DFT results

ordered Mg0.2Zn0.8O (space group R3m) | MACE-MPA-0+D3(BJ) (machine-learned potential) | bulk modulus B 136 GPa